Calculated properties

r2SCAN gives CuAs (P63/mmc) a V/N of 15.8 Å³ per atom.